DFT results

crystal & symmetry & case & theory & remark & result \\
\hline
InGa2N2As & P3m1 & under biaxial strain of +1.2% in the (10-10) plane & DFT-LDA & - & DOS within ~0.2 eV of EF 0.103 states/eV per atom \\
ordered TiPtAgIn0.5Al0.5 & P-4m2 & - & DFT (PBEsol) & - & DOS within ~0.2 eV of EF 0.478 states/eV per atom; Hill shear modulus 37.43 GPa; E_Hill 104.2 GPa; second-order elastic constant C11 237.8 GPa; second-order elastic constant C12 88.33 GPa; second-order elastic constant C13 153.4 GPa \\
HfTaInAl & P4mm & - & r2SCAN meta-GGA & - & DOS within ~0.2 eV of EF 0.426 states/eV per atom; orientationally averaged unscreened plasma frequency 4.352 eV; free-carrier plasma energy in the ab plane 4.673 eV; ρ × λ (directional average) 16.18 10⁻¹⁶ Ω m²; ab-plane ρ × λ 13.77 10⁻¹⁶ Ω m² \\
SrCu2Sn2 & C2/m & +2% uniaxial strain along [001] & WC & - & DOS within ~0.2 eV of EF 0.389 states/eV per atom \\
Hf3NbPd2 & P4mm & - & WC & doubtful: the result may owe much to the strain of another method's geometry & DOS within ~0.2 eV of EF 0.646 states/eV per atom \\
ZnIr2Sn2 & P-3m1 & - & HSE06 hybrid DFT & - & DOS within ~0.2 eV of EF 0.289 states/eV per atom; Hill shear modulus 60.21 GPa; E_Hill 160.8 GPa; second-order elastic constant C11 222.4 GPa; second-order elastic constant C12 124.3 GPa; second-order elastic constant C13 120.6 GPa \\
W2Ru & Cmmm & - & DFT (PBEsol) & - & DOS within ~0.2 eV of EF 0.784 states/eV per atom \\
ordered Sn0.375Ge0.625 & Cm & under biaxial strain of +3% in the (001) plane, other dimensions fixed & r2SCAN meta-GGA & - & DOS within ~0.2 eV of EF 0.050 states/eV per atom; strain energy per atom 19.60 meV per atom; average in-plane stress (σxx + σyy)/2 (tensile > 0) 3.564 GPa \\
La3AuAl3Si2 & P-62m & - & r2SCAN meta-GGA & - & DOS within ~0.2 eV of EF 0.460 states/eV per atom \\
NbVW2 & Fm-3m & - & OFR2 & - & DOS within ~0.2 eV of EF 0.756 states/eV per atom; Fermi velocity averaged over the Fermi surface 6.021 10⁵ m/s \\
tungsten (W) & Pm-3n & under biaxial strain of +1.5% in the (001) plane, other dimensions fixed & r2SCAN meta-GGA & - & DOS within ~0.2 eV of EF 0.297 states/eV per atom; strain energy per atom 17.18 meV per atom; average in-plane stress (σxx + σyy)/2 (tensile > 0) 10.91 GPa \\
SrTiPt2Al & I-4m2 & - & HSE06 hybrid DFT & - & DOS within ~0.2 eV of EF 0.716 states/eV per atom \\
Ti3VAl2N2 & P3m1 & - & r²SCAN+SOC & - & DOS within ~0.2 eV of EF 0.525 states/eV per atom \\
Mo3S4Se2 & P3m1 & - & MS-PBEl & - & DOS within ~0.2 eV of EF 0.417 states/eV per atom \\
Ba2AlAu & Amm2 & lattice fixed to that of Ba2MgAu & r²SCAN+SOC & - & DOS within ~0.2 eV of EF 0.801 states/eV per atom; Fermi velocity averaged over the Fermi surface 2.644 10⁵ m/s \\
ordered LaSb0.5As0.5 & R-3m & - & HSE06 hybrid DFT & - & DOS within ~0.2 eV of EF 0.077 states/eV per atom \\
HfIr2Cu & I4/mmm & lattice fixed to that of TaIr2Cu & HSE06 hybrid DFT & - & DOS within ~0.2 eV of EF 0.499 states/eV per atom; Fermi velocity averaged over the Fermi surface 5.243 10⁵ m/s \\
Nb3B4 & Immm & under biaxial strain of -2.4% in the (100) plane & HISS & - & DOS within ~0.2 eV of EF 0.220 states/eV per atom; strain energy per atom 27.04 meV per atom; average in-plane stress (σxx + σyy)/2 (tensile > 0) -18.46 GPa \\
Fe4Ga3 & I4/mmm & - & r²SCAN+rVV10 & - & DOS within ~0.2 eV of EF 0.482 states/eV per atom; spin polarisation near the Fermi level -37.13 %; maximum site-projected spin moment 2.705 Bohr magnetons \\
Si3GeSn2 & P3m1 & under biaxial strain of -1.5% in the (0001) plane & DFT (PBEsol) & - & DOS within ~0.2 eV of EF 0.033 states/eV per atom; strain energy per atom 5.320 meV per atom; average in-plane stress (σxx + σyy)/2 (tensile > 0) -2.323 GPa \\
Nb3C2 & P-3m1 & - & DFT-LDA & - & DOS within ~0.2 eV of EF 0.548 states/eV per atom \\
BaLaCu2Bi2 & P-3m1 & - & DFT (PBEsol) & - & DOS within ~0.2 eV of EF 0.540 states/eV per atom; Hill shear modulus 30.68 GPa; E_Hill 77.68 GPa; second-order elastic constant C11 109.1 GPa; second-order elastic constant C12 40.09 GPa; second-order elastic constant C13 36.33 GPa \\
CaPd2Sb & R-3m & lattice fixed to that of SrPd2Sb & r2SCAN meta-GGA & - & DOS within ~0.2 eV of EF 0.409 states/eV per atom; Fermi velocity averaged over the Fermi surface 6.507 10⁵ m/s; orientationally averaged unscreened plasma frequency 4.894 eV; free-carrier plasma energy in the ab plane 5.868 eV; Drude ħω_p (c-axis component) 1.726 eV; ρ × λ (directional average) 16.50 10⁻¹⁶ Ω m² \\
Al2GeO & I-42d & - & r2SCAN meta-GGA & - & DOS within ~0.2 eV of EF 0.056 states/eV per atom \\